Al2NP (P3m1) was studied in PBEsol (remark: doubtful: the k-mesh, or the interpolation on it, may be too coarse; without LO-TO splitting), where its highest zone-center phonon frequency equals 640 cm-1.